First-principles data

compound; symmetry; case; theory; remark; calculated bandgap energy [eV]
orthorhombic TiNi2Cu(100); Pmmn; thickness t = 4.2 Å; AM05; -; 0.00
orthorhombic Ba2In2AsP; Pmn21; -; PBEsol+D3; -; 0.00
Fe2Sn13; P-1; -; r²SCAN; -; 0.00
orthorhombic PbCN2; Pnma; ultrathin sheet, 1 ML; HSE12s; -; 3.02
trigonal Mg2PbF6(10-11); P-31m; thickness t = 10.3 Å; LDA; -; 4.82
monoclinic SrV3O8(100); C2/m; thickness t = 12.9 Å; PBEsol+DMFT; -; 0.46
orthorhombic KPdH(100); Cmcm; thickness t = 13.6 Å; r²SCAN; -; 0.64
trigonal Ba3AsPS8; P3m1; -; r²SCAN; -; 1.73
tetragonal UPd2Ge2; I4/mmm; -; LDA; not the ground state; 0.00
YZrN2; R-3m; -; HSE06; -; 0.00
monoclinic Pb3Hg3SeTeS4; Cm; -; r²SCAN; -; 0.85
LaIrZn; Imma; -; HSE06; -; 0.00
tetragonal KInTe2(100); I4/mcm; thickness t = 17.1 Å; HSE06; -; 2.05
VW2GeSi5; Fmm2; -; HISS; -; 0.00
VAlF5; Immm; -; HSEsol; -; 4.17
tetragonal V2Mo(110); I4/mmm; thickness t = 10.6 Å; HSE06; -; 0.00
rhombohedral AuSn2Bi(11-20); R-3m; thickness t = 8.5 Å; PBEsol; -; 0.00
Nb2B3; Cmcm; (001) surface, 6.2 Å film; HSE12s; -; 0.00
tetragonal Ir4CuGa3(100); I4/mmm; thickness t = 10.6 Å; HISS; -; 0.00
triclinic Ag2B2TeSe3; P1; -; PBEsol; -; 1.23
orthorhombic Ti4Ni2P3; Amm2; -; HSEsol; -; 0.00
BaAu2GeTe4; I222; (010) surface, 15.9 Å film; HSE06; -; 1.14
tetragonal RuCoNiAl(100); I-4m2; thickness t = 7.2 Å; PBEsol+DMFT; -; 0.00
Fe2Al3; I4/mmm; (001) surface, 14.2 Å film; r²SCAN; -; 0.00